## Tl2LaBiSe4 (space group P2/m)
r2SCAN+rVV10 shifted to the HSE06 gap results
refractive index in the long-wavelength limit: 3.26
electronic part of the relative permittivity (ε_el): 10.6
refractive index n (λ = 589 nm): 4.05
birefringence in the long-wavelength limit: 0.088
birefringence at a wavelength of 589 nm: 0.254
direct-transition absorption onset at α = 1 × 10⁴ cm⁻¹: 1.66 eV

## MoRu2 (space group C2/m)
r²SCAN results
CIELAB lightness: 84
CIELAB red-green coordinate a*: 1
CIE 1976 b* coordinate: -1
CIELAB chroma C*: 1

## Ba2CaS2I2 (space group I4/mmm)
r2SCAN+rVV10 results
energy above the convex hull: 52 meV/atom
energy of cohesion: 4.50 eV atom⁻¹
ρ_calc: 4.34 g/cm³
formation energy per atom including spin-orbit coupling: -2.248 eV atom⁻¹

## MgAl2Te4 (space group I-42m)
r2SCAN+rVV10 results
computed volume deformation potential of the minimum direct band gap: -1.57 eV
K: 33.1 GPa

## LaRh2GeP (space group P4/nmm)
r²SCAN results
average Bader volume of La: 19.8 Å^3
average Bader volume of Rh: 18.0 Å^3
average Bader volume of Ge: 15.8 Å^3
average Bader volume of P: 16.3 Å^3

## Sr2NiPtZn6 (space group Fm-3m)
r²SCAN results
average Bader volume of Sr: 20.6 Å^3
average Bader volume of Ni: 16.0 Å^3
average Bader volume of Pt: 27.1 Å^3
average Bader volume of Zn: 21.0 Å^3

## Mn4Co3Ru (space group Pmmm)
r²SCAN results
average Bader volume of Mn: 10.5 Å^3
average Bader volume of Co: 12.6 Å^3
average Bader volume of Ru: 16.2 Å^3

## Ba3PaZr2O9 (space group P-3m1)
r²SCAN results
barium 5d density of states at the Fermi energy per eV per barium atom: 0.047
protactinium 6d density of states at the Fermi energy per eV per protactinium atom: 0.044
protactinium 5f density of states at the Fermi energy per eV per protactinium atom: 2.32
zirconium 4d density of states at the Fermi energy per eV per zirconium atom: 0.093
oxygen 2p density of states at the Fermi energy per eV per oxygen atom: 0.001